Simulation summary

Formula	Symmetry	Case	Method	Remark	Result
CuPd$_3$	P4/mmm, No. 123	-	r2SCAN	-	cell parameter a 2.734 Å; c-axis lattice parameter 7.543 Å; mass density 11.27 g/cm³; mean nearest-neighbor separation 2.644 Å; average distance from Pd to its 12 nearest neighbors 2.733 Å
cristobalite-type PNO	I2$_1$2$_1$2$_1$, No. 24	-	r²SCAN+D3(BJ)	-	V/N 12.1 Å3/atom
CaFeS2O8	C2/m	-	HSE06	-	calculated band gap E$_g$ 4.21 eV
Ca2PdO4	Cmmm	-	LDA	-	lowest zone-centre optic mode frequency (negative when imaginary) 129.7 cm⁻¹; ⟨ε$_∞$⟩ 4.821; long-wavelength refractive index n$_∞$ averaged over polarisation directions 2.196
TlSeS	P21/c	-	HSE06	-	calculated minimum direct band gap 1.722 eV
ZrAgSn	F-43m	-	PET-OMat-S (machine-learned potential)	without LO-TO splitting	highest optical phonon frequency at Γ 175 cm⁻¹
Sc$_2$RbCl$_7$	Cmmm, No. 65	-	PBEsol	-	conduction-band effective mass 1.26 m₀
Ag$_2$RuSc$_3$	P4/mmm, No. 123	-	r2SCAN	-	lowest zone-centre optic mode frequency (negative when imaginary) 76.04 cm⁻¹
MnIr3	P4/mmm	+2.25% biaxial strain in the (110) plane, other dimensions held	r2SCAN	not the ground state	density of electronic states g(E) within roughly 0.4 eV on either side of the Fermi level 0.979 states/eV per atom; maximum phonon frequency at Γ (simulation cell) 220.3 cm⁻¹; highest spin moment of any atom 3.639 μB; energy relative to the unstrained structure 28.48 meV atom⁻¹; half-trace of the in-plane stress tensor (compression negative) 13.60 GPa
AlGaPbO$_4$	P4/nbm, No. 125	-	B3LYP	-	K$_0$ 67 GPa
ordered GaAs$_{0.8}$Sb$_{0.2}$	I$\bar{4}$m2, No. 119	on the lattice of In5As4Sb	GFN1-xTB (tight binding)	-	lowest zone-centre optic mode frequency (negative when imaginary) 39.96 cm⁻¹
LaCaCsI$_6$	P312, No. 149	-	r2SCAN	-	calculated band gap E$_g$ 3.70 eV
HgP$_2$	P6$_3$/mmc, No. 194	at 8 GPa	vdW-DF	doubtful: it relaxed to a cell whose proportions differ from the given one's by over 8%; without LO-TO splitting	highest optical phonon frequency at Γ 460 cm⁻¹
chalcopyrite FeAgSe$_2$	-	-	LDA	-	magnetization M 0.00 μB/atom
Cs6OSe2	P-3m1	-	r2SCAN	-	E$_{form}$ -1.23 eV atom⁻¹
copper stannate	Pmma, No. 51	-	MS0	-	magnetization M 0.20 μB/atom